| compound | symmetry | case | functional | remark | result |
|---|---|---|---|---|---|
| Pt3Al intermetallic | P4/mbm, #127 | Zn_Pt defect (site 2 of 3), 1/24 substitution | MACE-MPA-0 (machine-learned potential) | - | substitutional energy -0.22 eV |
| Rh4LiSn7 intermetallic | Imma, #74 | far configuration | DFT (PBEsol) | doubtful: the cell, or its vacuum, may be too small for this result | energy change ΔE on forming the pair from isolated defects 0.166 eV |
| CdMgKCsSb2 | Pmm2, #25 | - | DFT (PBEsol) | - | volume 33.5 Å³ per atom |
| AuAsTe(100) surface | C2/m, #12 | 11.5 Å thin film | SCAN+rVV10 | doubtful | work function φ 4.50 eV |
| Ti6Ni7 | R-3m | - | DFT (r2SCAN) | - | unit-cell parameter a 4.755 Å; cell parameter along the c axis 25.84 Å; mass density 6.873 g/cm³; average nearest-neighbor distance 2.480 Å; closest atom–atom distance 2.357 Å |
| hafnium titanium germanide (HfTiGe) | I4/mmm, #139 | - | r2SCAN+SOC | - | mean density of states in a window of roughly ±0.2 eV centred on E_F 0.839 states/eV per atom |
| Ca6Pd5Ag intermetallic | Cmmm, #65 | (010)-oriented surface, 22.3 Å thin film | hybrid DFT (HSE06) | doubtful | mean density of states in a window of roughly ±0.2 eV centred on E_F 0.272 states/eV per atom |
| LaAg4Al2 intermetallic | I4/mmm, #139 | (100)-oriented surface, 10.4 Å thin film | DFT (PBEsol) | doubtful | mean density of states in a window of roughly ±0.2 eV centred on E_F 0.526 states/eV per atom |
| orthorhombic NiGe | Pnma | (001) surface, 11.5 Å film | DFT (PBEsol) | - | specific surface energy 1.70 J/m2 |
| Zn4Rh2GeSi(11-20) surface | P-6m2, #187 | 8.1 Å thin film | hybrid DFT (HSE06) | - | work function φ 4.74 eV |
| normal spinel nickel aluminate | - | - | PBEsol+DMFT | - | maximum long-time d-shell magnetic moment in the paramagnetic phase 1.903 μB; max. instantaneous d moment 1.930 μB |
| Al2In2AsSb3 | P1, #1 | neutral As_i defect, 32-atom supercell, elemental reference states | r2SCAN+D4 | doubtful: it includes the strain energy of another functional's geometry | E_form 1.81 eV |
| V5O12 | P1 | neutral O vacancy (site 8 of 12), 34-atom cell, O-rich | WC | doubtful: it includes the strain energy of another functional's geometry | E_form 3.16 eV |
| europium palladium germanide (EuPdGe3) | I4mm, #107 | (100)-oriented surface, 6.6 Å thin film | hybrid DFT (HSE06) | - | magnetization M 1.43 μB/atom |
| rubidium calcium nickel fluoride (Rb2CaNiF6) | Fm-3m, #225 | - | DFT (LDA) | - | maximum site-projected spin moment 1.667 μB |
| tantalum ditelluride (TaTe2) | R3m, #160 | two-dimensional (2D) nanosheet, layer count 3 | rVV10 | - | mean density of states in a window of roughly ±0.2 eV centred on E_F 0.965 states/eV per atom |